{"formula": "aqueous complex formation ([Pb(H2O)6]^2+ + NO3^- = [Pb(NO3)(H2O)4]^+ + 2 H2O)", "case": "ligand, in any protonation state: nitrate", "xc": "PBE0-D3(BJ)/SMD//B3LYP-D4 with no outer waters", "remark": "the same calculation in ωB97M-V/SMD missed its lab check; the method's mean absolute error on like measurements is 8.8 log units", "log10 of the binding constant at 25 °C": 1.3}
{"formula": "clean Co(0001) compared with amorphous SiO2 with an OH density of 4.1 nm⁻²", "case": "initial uptake of (cyclopentadienyl)tris(dimethylamido)hafnium with no inhibitor, gas-phase precursor at a pressure of 10 Pa", "xc": "transition-state theory on r2SCAN+rVV10 (no better than guessing on published processes)", "remark": "this method missed its lab check on sticking probabilities; first steps on ideal surfaces, not a film's selectivity; one patch of a glass that a learned potential made; the slab has a lower form; this approach missed its lab check on selectivity; uptake on Co(0001) may be too high", "log10 of the uptake rate on Co(0001) over that on SiO2 (150 °C)": 0.0, "log10 of the uptake rate on Co(0001) over that on SiO2 (250 °C)": 0.0, "log10 of the uptake rate on Co(0001) over that on SiO2 (350 °C)": 0.0}
{"formula": "hcp Pb", "case": "single-crystalline, (0001) top surface, I ∥ [11-20], specularity parameter p = 0 at all surfaces", "xc": "r2SCAN + a Boltzmann size-effect model", "remark": "not checked against measurements; the phonons aren't converged; the lattice has imaginary phonons at 295 K in one or more functionals", "square-wire resistivity at 295 K (5 nm wide) [μΩ cm]": 45.6, "square-wire resistivity at 295 K (10 nm wide) [μΩ cm]": 36.3, "square-wire resistivity at 295 K (20 nm wide) [μΩ cm]": 31.7}
{"formula": "amorphous gallium zinc oxide with an atomic Ga:Zn ratio of 2:1", "case": "O atom (bonded to 1 Ga and 2 Zn; 3.32 Å from the defect) at an O vacancy (charge 0; the missing O was bonded to 2 Ga and 1 Zn; nearest metals Ga at 1.5 Å, Ga at 1.7 Å, Zn at 2.2 Å, Ga at 3.2 Å and Ga at 3.3 Å)", "xc": "DFT-r2SCAN", "remark": "such values missed their lab check; a learned potential made the glass", "quadrupole coupling C_Q of ¹⁷O [MHz]": 4.97, "field-gradient asymmetry η": 0.34}
{"formula": "F–P bond breaking in PF* to yield F* and P* on Si-terminated IrSi(011) (crystal axes b < a < c)", "xc": "optB88-vdW//rev-vdW-DF2", "remark": "the same calculation in rev-vdW-DF2 missed its lab check", "activation barrier from the adsorbed reactant [eV]": 0.13}
{"formula": "alpha-Al2O3", "case": "complex of hydrogen in an interstitial position and a nitrogen substitutional on oxygen, charge +1, spin 1/2, about C1 symmetry, nucleus: Al with 5 O at 1.83 to 1.94 Å, 1 N at 1.93 Å and 1 H at 2.06 Å, 1.93 Å from the atom with the most spin", "xc": "DFT-HSE06", "remark": "the isotropic part lacks core polarization", "principal ²⁷Al hyperfine value (smallest in size) [MHz]": -14.4, "principal ²⁷Al hyperfine value (middle in size) [MHz]": -19.8, "principal ²⁷Al hyperfine value (largest in size) [MHz]": -20.1}
{"formula": "methylated amorphous SiO2 with 2.8 Si-CH3/nm² and 1.4 OH/nm² (model of SiOCH)", "case": "acetylacetone (enol) adsorbed, 1.45 nm² surface unit cell, gas-phase pressure of 10 Pa", "xc": "transition-state theory on ωB97M-V//r2SCAN+rVV10", "remark": "not checked against measurements; one patch of a glass that a learned potential made; the slab may have a lower form", "log10 of the equilibrium fractional coverage by the intact molecule, ignoring reactions (250 °C)": -5.9}
{"formula": "amorphous InGaZnO4 quenched at 270 K/ps", "case": "In atom (neighbours O at 2.09, 2.15, 2.18, 2.36, 2.36 and 2.41 Å; nearest metal Zn at 2.93 Å; 5.06 Å from the defect) at an O vacancy holding one H (charge 0; as H on metal; the missing O was bonded to 1 In, 1 Ga and 2 Zn; nearest metals Ga at 1.8 Å, Zn at 2.1 Å, In at 2.4 Å, Zn at 2.6 Å and Ga at 2.6 Å)", "xc": "LAK on r2SCAN geometries", "remark": "not checked against measurements; a learned potential made the glass; the isotropic part lacks core polarization; this form is never the stable one in HSE06", "isotropic ¹¹⁵In hyperfine coupling [MHz]": 34.7, "principal ¹¹⁵In hyperfine value (smallest in size) [MHz]": 33.4, "principal ¹¹⁵In hyperfine value (middle in size) [MHz]": 33.6, "principal ¹¹⁵In hyperfine value (largest in size) [MHz]": 37.0}
{"formula": "a-Ta2O5 with an OH site density of 4.7 sites/nm²", "case": "HfCl4 adsorbed on a full inhibitor layer of acetic acid (bound by AcOH + OH* → C2H3O2* + H2O; 3.9 per nm²), less one molecule per cell,, in-plane cell area 1.27 nm²", "xc": "transition-state theory on rev-vdW-DF2//r2SCAN+rVV10", "remark": "not checked against measurements; one patch of a glass that a learned potential made; the slab has a lower form; with estimated vibrations", "Arrhenius activation energy of molecular desorption (250 °C) [eV]": 1.71, "log10 of the rate constant of molecular desorption in s⁻¹ (150 °C)": -2.9, "log10 of the rate constant of molecular desorption in s⁻¹ (250 °C)": 1.0, "log10 of the rate constant of molecular desorption in s⁻¹ (350 °C)": 3.7}
{"formula": "Mg:Hf0.5Zr0.5O2 in the antipolar Pbca phase, 3.12 cation% Mg, with compensating V_O on 1.56% of O sites", "case": "0% biaxial strain relative to the polar phase's (111) plane, lowest-energy orientation for this phase, one Zr16Hf15MgO63 SQS cell", "xc": "HSE06 on r2SCAN+rVV10 geometries", "remark": "not checked against measurements", "calculated band gap (counting any defect levels) [eV]": 5.42}
{"formula": "gas-phase reaction ZnCl(OMe) → ZnCl + OMe", "xc": "ωB97M(2)//PBE0-D3(BJ)", "remark": "not checked against measurements", "bond dissociation enthalpy at 298 K [kJ/mol]": 343.6}
{"formula": "the first intermediate in the aqueous cleavage of the Si-O bond of Si(OH)3-OGe(OH)3 (a cluster model of SiGe's oxide) by HF with H3O⁺", "case": "3 further explicit waters, etchant at 1 mol/L, its parts already together, associative path; at this point: adduct", "xc": "ωB97M-V/SMD//B3LYP-D4", "Si-O Wiberg bond order (bond to the leaving group)": 0.46, "intrinsic atomic orbital charge on the central Si [e]": 1.92, "intrinsic atomic orbital charge on the leaving O [e]": -0.90, "Si-F Wiberg bond order (new bond)": 0.51}
{"formula": "clean GaAs(110) surface", "case": "reaction Ga(CH3)3(g) → Ga(CH3)2* + CH3* (dissociative adsorption; Ga(CH3)2 goes to the As atom and CH3 to the Ga atom) at two top atoms that surface each other across a trough (bare Ga and bare As), in-plane supercell area 1.35 nm²", "xc": "HSE06-D3(BJ)//r2SCAN+rVV10", "remark": "not checked against measurements", "reaction energy (from the separated reactants to the product) [eV]": -1.29}
{"formula": "interstitial O in amorphous In-Ga oxide (In:Ga = 1:5)", "case": "at a site where it rests at charge 0 as a peroxide ion, with O bonded to Ga at 1.89 Å, In at 2.19 Å, and O bonded to Ga at 1.92 Å, Ga at 1.99 Å, Fermi level at the conduction band minimum, against ½O2", "xc": "HISS", "remark": "a learned potential made the glass; not checked against measurements, and a related check on crystals missed; one site in one model", "formation energy (charge 0) [eV]": 1.02, "formation energy (charge -2) [eV]": -2.48}
{"formula": "4H-SiC", "sg": "P63mc", "case": "interstitial Fe, net spin 0 μB at charge +2 and 1 μB at charge +1, in a metastable form at charge +1", "xc": "DD-r2SCAN", "remark": "a lower electronic state was found; such values missed their lab check", "vertical emission energy if radiative (electron capture at charge +2) [eV]": 1.78, "vertical photoionization energy (electron release from charge +1) [eV]": 2.63, "vertical emission energy if radiative (hole capture at charge +1) [eV]": 0.88, "vertical photoionization energy (hole release from charge +2) [eV]": 1.72}
{"formula": "HfIr3", "sg": "Pm-3m", "xc": "DFT-r2SCAN", "remark": "not checked against measurements", "squared Drude plasma energy [eV²]": 36.1}
{"formula": "amorphous multicomponent oxide with In, Ga and Zn cations in a mole ratio of 2:2:1", "case": "In atom (with a share of the trapped electrons; neighbours O at 2.10, 2.15, 2.21 and 2.53 Å; nearest metal In at 2.83 Å; 4.74 Å from the defect) at interstitial H (charge -1; as a hydroxyl; nearest metals Ga at 2.4 Å, In at 2.6 Å, In at 2.7 Å, In at 3.2 Å and In at 3.2 Å)", "xc": "DFT-r2SCAN", "remark": "such values missed their lab check, which had only other elements; a learned potential made the glass; metals trap two of the electrons, and in HSE06 such forms are almost never as stable as charge +1; includes a lasting rearrangement of the glass", "quadrupole coupling C_Q of ¹¹⁵In [MHz]": -288, "field-gradient asymmetry η": 0.12}
{"formula": "hydrogen abstraction from HCOOH* by hfac* yielding HCOO* and Hhfac* on the (111) face of iridium", "case": "Hhfac: hexafluoroacetylacetone (enol), hfac: hexafluoroacetylacetonate", "xc": "harmonic transition-state theory on r2SCAN+rVV10//rev-vdW-DF2", "remark": "the same calculation in rev-vdW-DF2 missed its lab check on barriers", "log10 of the backward rate constant in s⁻¹ (300 °C, per site at unit coverages)": 7.8}
{"formula": "undercoordinated C site (three Si neighbors, one dangling bond) to which H has been added near the boundary between SiO2 and 4H-SiC(11-20)", "case": "interface 1, depth 0.9 Å on the 4H-SiC side", "xc": "DFT-HSE06", "remark": "one site in one model; shallow levels aren't counted; a lower structure may be missing", "stable charge across the gap of 4H-SiC [e]": 0.00}
{"formula": "8-formula-unit SrHfO3 perovskite supercell with 1 Y substituted for Hf and 1 F for O", "case": "lowest-energy config. found, stress = 0, SG P1, pseudocubic a ≤ b ≤ c", "xc": "PBEsol on r2SCAN+rVV10 geometries", "remark": "not checked against measurements", "mean Born effective charge of Y along a [e]": 3.64, "mean Born effective charge of Y along b [e]": 4.40, "mean Born effective charge of Y along c [e]": 4.48, "mean Born effective charge of O along a [e]": -2.60, "mean Born effective charge of O along b [e]": -2.72, "mean Born effective charge of O along c [e]": -2.72}
{"formula": "single Hf atom on suspended 1H-MoS2 monolayer with three S-column vacancies surrounding a single ring", "xc": "r2SCAN+rVV10", "remark": "not checked against measurements; assumes that the spin changes freely; leaving the opening costs more", "barrier to pass through the sheet from where it lands [eV]": 2.62}
{"formula": "gas-phase reaction between MoO2Cl2 and SiH4 yielding the addition product MoH(O)(SiH3O)Cl2", "xc": "CCSD(T)//ωB97X-D3(BJ)", "remark": "not checked against measurements", "reaction enthalpy at 298 K [kJ/mol]": -23.2}
{"formula": "MoF6 adsorbed on Mo(110) precovered with 5.3 CH3 per nm²", "case": "1.12 nm² cell", "xc": "r2SCAN+rVV10//rev-vdW-DF2", "remark": "the same calculation in rev-vdW-DF2 missed its lab check on clean surfaces; it binds differently on the clean surface", "change in adsorption energy from the clean surface (positive if weaker) [eV]": 0.17}
{"formula": "p(2×2) asymmetric-dimer reconstruction of clean Si(100)", "case": "surface Si atom (bonded to 2 Si, and to F and N of the adsorbate; 0.4 Å below the adsorbate-free surface's top heavy atom) beside reacted NF3 (split into N (on Si) and 3 × F (on Si)), coverage = 0.85/nm2", "xc": "r2SCAN+rVV10", "remark": "other products may be lower", "shortest bond length Si-Si [Å]": 2.33, "longest bond length Si-Si [Å]": 2.43, "bond length Si-F (to the adsorbate) [Å]": 1.60, "bond length Si-N (to the adsorbate) [Å]": 1.80}
{"formula": "HF2⁻-induced splitting of the Si–N bond of the water-solvated silicon nitride cluster SiF3-NHSi(OH)3", "case": "explicit solvation by 3 further H2O, 1 mol dm⁻³ etchant, by an associative mechanism", "xc": "ωB97M-V/SMD//B3LYP-D4", "remark": "this method missed its lab check", "Gibbs energy of the fourth transition state relative to the separated reactants (Si-N breaks and H transfer, 25 °C) [kJ/mol]": -39.1, "Gibbs energy of the product complex relative to the separated reactants (25 °C) [kJ/mol]": -91.3}
{"formula": "O vacancy near the interface of monoclinic HfO2(001) on amorphous SiO2", "case": "2-coordinated site (all Si) in amorphous SiO2, 4.6 Å away from interface 2", "xc": "HISS", "remark": "one site in one model; a metastable level in HSE06; not converged with the cell's size; the same calculation in HSE06 missed its lab check", "transition level above valence band of monoclinic HfO2 (+2/+1) [eV]": 2.67}
{"formula": "a-ZrO2/a-Al2O3 stack", "case": "O atom (bonded to 3 Al at 1.75 to 1.93 Å; 1.2 Å from the defect's centre; 3.2 Å into the amorphous Al2O3 from the interface) at an O vacancy (charge +2; 3.1 Å into the amorphous Al2O3 from the interface) in a stack", "xc": "PBEsol ΔSCF on HSE06 geometries", "remark": "atoms' shifts narrowly missed their lab check; one small model of the interface; includes a wider rearrangement of the stack; atoms move off their sites; the defect has rebonded away from its first site", "core-level O 1s binding-energy shift (relative to the same atom without the defect) [eV]": 1.16, "initial-state part of the O 1s shift (relative to the same atom without the defect) [eV]": 1.15, "final-state (screening) part of the O 1s shift (relative to the same atom without the defect) [eV]": 0.01}
{"formula": "amorphous multicomponent oxide with In, Ga and Zn cations in a mole ratio of 3:1:1", "case": "Zn atom (bonded to 4 O; 2.77 Å from the defect) at an O vacancy holding one H (charge -1; as H on metal; the missing O was bonded to 2 In and 2 Zn; nearest metals Ga at 1.6 Å, In at 1.6 Å, Zn at 2.1 Å, Ga at 3.2 Å and Zn at 3.4 Å)", "xc": "LAK on r2SCAN geometries", "remark": "such values missed their lab check; a learned potential made the glass; it may ionize in a larger cell; metals trap two of the electrons, and in HSE06 such forms are almost never as stable as charge +1", "quadrupole coupling C_Q of ⁶⁷Zn [MHz]": 31.6}
{"formula": "amorphous indium zinc oxide with an atomic In:Zn ratio of 1:2", "case": "O atom (bonded to 1 In and 3 Zn; 3.71 Å from the defect) at interstitial H (charge -1; as a hydroxyl; nearest metals Zn at 2.3 Å, Zn at 2.4 Å, Zn at 2.5 Å, In at 2.8 Å and Zn at 3.0 Å)", "xc": "HSE06 on r2SCAN geometries", "remark": "such values missed their lab check; a learned potential made the glass; metals trap two of the electrons, and in HSE06 such forms are almost never as stable as charge +1", "quadrupole coupling C_Q of ¹⁷O [MHz]": 2.27}
{"formula": "Ti-site co-substituted CaTiO3 perovskite (1 Y + 1 Ta, 8-f.u. cell)", "case": "0 K clamped monodomain response, lowest-energy atomic arrangement found, zero-stress geometry in P1, axes apc ≤ bpc ≤ cpc", "xc": "DFT-PBEsol", "remark": "the same calculation in r2SCAN+rVV10 missed its lab check; the cell is polar, so this may be a frozen ferroelectric's response; r2SCAN+rVV10 overestimates undoped CaTiO3's permittivity", "permittivity between fields of ±1 MV/cm (along a)": 145, "polarization induced by 1 MV/cm (along a, in the stiffer sense) [μC/cm²]": 12.25, "energy density stored at 1 MV/cm (along a, in the stiffer sense) [J/cm³]": 5.86, "polarization induced by 1 MV/cm (along a, in the softer sense) [μC/cm²]": 13.25, "energy density stored at 1 MV/cm (along a, in the softer sense) [J/cm³]": 4.44}
{"formula": "hydrogenated amorphous silicon carbonitride (SiCN:H) with 39% H (modelled as Si36N22C28H54)", "case": "one NH3 molecule, at one cell's lowest site, centred 0.33 Å from the nearest atom of the undisturbed glass, closest contact N to Si 1.80 Å", "xc": "r2SCAN+rVV10", "remark": "not checked against measurements; the glass is a bond-switching model; bonds of the glass change", "solution energy (from the free gas, negative if bound) [eV]": -1.29, "zero-point correction to the solution energy [eV]": 0.13}
{"formula": "Cu", "case": "r2SCAN-relaxed structure", "xc": "DFT-HSE06", "ballistic conductance per area (across the (001) plane) [×10¹⁵ S/m²]": 1.09, "ballistic conductance per area (across the (110) plane) [×10¹⁵ S/m²]": 1.17, "ballistic conductance per area (across the (111) plane) [×10¹⁵ S/m²]": 1.13}